When Im-3m V(110) on Pnnm PtGe2(110) is calculated with r2SCAN+rVV10, the work of interfacial separation is 3.51 J m⁻², the minimum atom–atom distance between film and substrate is 2.40 angstrom and the contact potential is 0.529 eV.

When a LaCuO3(01-12) [R-3c] contact to Y2MoO6(100) [C2/c] is calculated with r2SCAN+rVV10 with HSE06 band edges (remark: this method failed a lab check: a barrier's change between two metals on one substrate), the Schottky barrier Φn is 0.817 eV and the Schottky barrier Φp is 2.51 eV.

We ran r2SCAN with HSE06 band edges on a Sc3W gate electrode on a-SiO2 (remark: a learned potential made the glass; doubtful) and found that its Schottky barrier Φp is 5.97 eV.

When the TaN(100)–single-layer ZrNCl interface is calculated with r2SCAN+rVV10, the unrelaxed W_sep is 1.28 J m⁻², the interfacial separation d_int is 2.64 angstrom, the contact work function is 3.04 eV and the sheet-induced vacuum level shift is 1.45 eV.

When In(110) [I4/mmm]/Co2B(101) [I4/mcm], fit 2 is calculated with r2SCAN+rVV10, the work of interfacial separation is 2.51 J m⁻², the minimum atom–atom distance between film and substrate is 2.41 angstrom and the contact potential is -0.535 eV.

When a bilayer of HfNI is calculated with r2SCAN+rVV10 (remark: this method failed a lab check: normal stiffness), the layer-breathing force constant per unit area (Kz) is 51.2 GPa/nm.

We ran r2SCAN meta-GGA on Nb2V(001) (I4/mmm) and found that its E_surf is 2.4 J m⁻².

We ran r2SCAN+rVV10 on I4/mmm Ca4As2O(101) on P-3m1 Mg3Sb2(10-11) and found that its work of interfacial separation is 1.50 J m⁻², its minimum atom–atom distance between film and substrate is 2.06 angstrom and its potential step due to the interface dipole is -1.77 eV.

We ran r2SCAN+rVV10 on the In(101)/ZrO2(210) (polar orthorhombic hafnia structure) interface and found that its equilibrium interface separation deq is 2.03 angstrom.

We ran r2SCAN+rVV10 with HSE06 band edges on RuSi(100) [P2_13] on Ga3PO7(11-20) [R3m] and found that its band offset VBM(RuSi) − VBM(Ga3PO7) is 3.18 eV and its band offset CBM(RuSi) − CBM(Ga3PO7) is -1.59 eV.

We ran r2SCAN+rVV10 on I4/mcm Ta2B(101) on P42/mnm ZnSb2O6(100) and found that its minimum atom–atom distance between film and substrate is 1.93 angstrom and its potential step due to the interface dipole is -2.36 eV.

When Pm-3m Ni3Ge(111) on Fm-3m Cu(111) is calculated with r2SCAN+rVV10, the work of interfacial separation is 3.82 J m⁻², the minimum atom–atom distance between film and substrate is 2.50 angstrom and the contact potential is 0.0738 eV.

When a TiSi2(010) [Cmcm] contact to CrSBr(001) [Pmmn] is calculated with r2SCAN+rVV10 with HSE06 band edges (remark: this method failed a lab check: a barrier's change between two metals on one substrate), the Schottky barrier Φn is 0.271 eV and the Schottky barrier Φp is 1.46 eV.

When the junction between InAs0.9375P0.0625 and InP on a (110) InAs0.9375P0.0625 substrate is calculated with HSE06+SOC, the band offset CBM(InP) − CBM(InAs0.9375P0.0625) is 0.240 eV, the band offset VBM(InAs0.9375P0.0625) − VBM(InP) is 0.282 eV, the calculated band gap of InAs0.9375P0.0625 is 0.357 eV and the calculated band gap of InP is 0.879 eV.

When a NdHg(100) [Pm-3m] contact to BaTiO3(010) [Amm2] is calculated with r2SCAN+rVV10 with HSE06 band edges (remark: this method failed a lab check: a barrier's change between two metals on one substrate; 4f levels left out), the Schottky barrier Φn is 0.107 eV and the Schottky barrier Φp is 3.41 eV.

When In(101) [I4/mmm]/Rh2P(111) [Fm-3m] is calculated with r2SCAN+rVV10, the work of interfacial separation is 2.08 J m⁻², the minimum atom–atom distance between film and substrate is 2.65 angstrom and the contact potential is -0.725 eV.

When an Y3Ge5 contact to Ge(110) is calculated with r2SCAN meta-GGA, the interfacial energy is 0.364 J m⁻².

When a TbHg(110) [Pm-3m] contact to CaMg2As2(0001) [P-3m1] is calculated with r2SCAN+rVV10 with HSE06 band edges (remark: this method failed a lab check: a barrier's change between two metals on one substrate; 4f levels left out), the Schottky barrier Φn is 0.939 eV and the Schottky barrier Φp is 0.903 eV.

When the junction between Na0.5Ag0.5NbO3 and YScO3 on a (001) SrTiO3 substrate is calculated with a dielectric-dependent hybrid+SOC (remark: this method failed a lab check: barrier for electrons), the band offset CBM(YScO3) − CBM(Na0.5Ag0.5NbO3) is 3.60 eV.

We ran r2SCAN+rVV10 on Fm-3m CoSi2(110) on F-43m TiPtGe(110) (remark: this method failed a lab check: work of separation) and found that its work of interfacial separation is 3.34 J m⁻².

We ran r2SCAN+rVV10 on Sb2Te(0001) [P-3m1]/WO3(001) [P4/nmm] (remark: this method failed a lab check: work of separation) and found that its work of interfacial separation is 0.383 J m⁻².

When the junction between In0.1875Al0.125Ga0.6875As and In0.1875Al0.5Ga0.3125As0.3125P0.6875 on a (001) GaAs substrate is calculated with HSE06+SOC, the band offset CBM(In0.1875Al0.5Ga0.3125As0.3125P0.6875) − CBM(In0.1875Al0.125Ga0.6875As) is 0.160 eV, the band offset VBM(In0.1875Al0.125Ga0.6875As) − VBM(In0.1875Al0.5Ga0.3125As0.3125P0.6875) is 0.556 eV, the calculated band gap of In0.1875Al0.125Ga0.6875As is 1.23 eV and the calculated band gap of In0.1875Al0.5Ga0.3125As0.3125P0.6875 is 1.95 eV.

When Im-3m Li(100) on Im-3m W(100) is calculated with r2SCAN+rVV10, the work of interfacial separation is 2.33 J m⁻², the minimum atom–atom distance between film and substrate is 2.68 angstrom and the contact potential is -1.31 eV.

When Na2O(111) [Fm-3m] on CdBr2(0001) [P6_3mc] [4H polytype] is calculated with r2SCAN+rVV10 with HSE06 band edges, the band offset VBM(Na2O) − VBM(CdBr2) is 2.89 eV and the band offset CBM(Na2O) − CBM(CdBr2) is 2.60 eV.

We ran r2SCAN meta-GGA on Ti6AlGe (P-6m2) (partner: Ru(0001), face: (0 0 1)) and found that its r2SCAN work of adhesion to Ru(0001) is 5.43 J m⁻².

We ran r2SCAN+rVV10 with HSE06 band edges on an Ag(111) [Fm-3m] contact to Zr2N2S(0001) [P6_3/mmc] (remark: this method failed a lab check: a barrier's change between two metals on one substrate) and found that its Schottky barrier Φn is -0.0581 eV and its Schottky barrier Φp is 1.49 eV.

We ran r2SCAN+rVV10 on MgMoN2(10-12) [P6_3/mmc]/InP(100) [F-43m] and found that its minimum atom–atom distance between film and substrate is 1.65 angstrom.

We ran r2SCAN+rVV10 on C2/m NbAs2(10-1) on Fm-3m Au(111) and found that its work of interfacial separation is 1.41 J m⁻², its minimum atom–atom distance between film and substrate is 2.47 angstrom and its contact potential is -0.255 eV.

When TaN(10-11) [P-62m]/Na2PtO2(011) [Immm] is calculated with r2SCAN+rVV10 (remark: this method failed a lab check: work of separation), the work of interfacial separation is 1.27 J m⁻².

We ran r2SCAN+rVV10 on YB4(110) [P4/mbm]/SrTiN2(001) [P4/nmm] (remark: this method failed a lab check: work of separation) and found that its work of interfacial separation is 2.12 J m⁻².

When In4Te3(100) [Pnnm] on La2GeI2(0001) [R-3m] is calculated with r2SCAN+rVV10 with HSE06 band edges, the band offset VBM(In4Te3) − VBM(La2GeI2) is 0.405 eV and the band offset CBM(In4Te3) − CBM(La2GeI2) is 0.236 eV.

When the W(110)/Ti-terminated Ti3AlC2(0001) (312 MAX type) interface is calculated with r2SCAN+rVV10, the work of separation (WoS) is 5.12 J m⁻², the min(W_sep, 2γ_metal) is 5.12 J m⁻², the Young–Dupré contact angle is 72.0 degrees and the equilibrium interface separation deq is 2.46 angstrom.